Simulation summary

Nb3Mo3PtAl (space group Pmm2) | HSE | calculated band gap: 0.00 eV
Sc2InAlN4 (space group P4mm) | GGA-PBEsol | V/N: 10.9 Å³/atom
La2Sc3P4As (space group Imm2), (010) plane strained biaxially by +2.4%, remaining dimensions unchanged | r²SCAN | average nearest-neighbour interatomic distance: 2.822 angstrom | shortest As nearest-neighbour distance: 2.771 angstrom | longest As–neighbour distance in the first coordination sphere: 3.051 angstrom
GaGeSb (space group R-3m) | optPBE-vdW | formation energy: -0.03 eV/atom
AlPO4 (space group Cmcm) | G0W0+BSE | lowest direct exciton binding energy: 0.759 eV | excitation energy of the lowest-lying bright excitonic state: 8.240 eV | 589 nm refractive index with excitonic contributions included: 1.631; vs observed: AlPO4 (berlinite, P3121): refractive index 1.524 (at 589 nm)
NbPd2 (space group Immm), -2% biaxial strain parallel to (100) | GGA-PBEsol | lowest zone-center optical phonon frequency (negative if imaginary): 145.3 cm⁻¹
Ba3SrHf4O12 (space group Amm2), (001) plane strained biaxially by +3.6%, remaining dimensions unchanged | vdW-DF3-opt1 | calculated minimum vertical band gap: 3.485 eV
Y2ZnIn (space group P4/mmm), +2.4% uniaxial strain along [001] | PBEsol+SOC | mean density of states in a window of roughly ±0.2 eV centred on EF: 0.767 states/eV per atom | mean magnitude of the group velocity on the Fermi surface: 3.157 10⁵ m/s
Zn3SnS4 (space group P4/mmm) | GGA-PBEsol (remark: without LO-TO splitting) | highest phonon wavenumber at q = 0 (without LO–TO splitting): 303 cm⁻¹
SbSeCl (space group C2/m) | AFQMC | cohesive energy of the solid: 2.847 eV/atom
ordered InSe0.5S0.5 (space group Cm) | r2SCAN+D3(BJ) | formation energy: -0.69 eV/atom
ordered ZnS0.75Te0.25 (space group R3m) | r²SCAN | V/N: 21.7 Å³/atom
Ra3SrS4 (space group Cmmm) | r²SCAN | cell parameter a: 9.185 angstrom | lattice constant b: 12.97 angstrom | lattice parameter c: 4.584 angstrom | density: 5.437 g cm⁻³ | average nearest-neighbour interatomic distance: 3.196 angstrom
Cs2MoF5 (space group P4/mmm), +1.5% biaxial strain in the (001) plane, other dimensions held | r2SCANh (remark: not the ground state) | magnetic moment: 0.38 μ_B/atom
TaNb5Ir2 (space group I4/mmm) | r²SCAN | formation energy: -0.30 eV/atom
TaIrCoNi (space group I-4m2) | HSE | calculated band gap: 0.00 eV